Computed values

Formula; Symmetry; System; Theory; Remark; Vacuum work function [eV]
hexagonal Co2AsTe2; P63/mmc, hexagonal; two-dimensional crystal, 1L nanosheet; HSE03; doubtful; 4.98
rhombohedral TiCo2Al2 (11-20); R3m, rhombohedral; film 5.5 angstroms in thickness; PBEsol; -; 3.82
tetragonal NbIr4Al5 (110); P4/mmm, tetragonal; film 8.4 angstroms in thickness; HSE06; -; 4.90
monoclinic Mo4ReS8Se2; Cm, monoclinic; two-dimensional crystal, 2 monolayers; r2SCAN+D3(BJ)+SOC; -; 4.20
hexagonal Zr2Fe3Si (10-10); P63/mmc, hexagonal; film 4.3 angstroms in thickness; HSE06; doubtful; 3.45
InSe2; -; neutral Se_In defect in a sheet, cell size N_atoms = 24; PBEsol; doubtful; 5.76
CaPtAs; P-6m2; (11-20) surface, 6.3 Å film; r2SCAN; -; 3.61
tetragonal Ti3GaN (100); P4/mbm, tetragonal; film 11.3 angstroms in thickness; r2SCAN+SOC; -; 2.69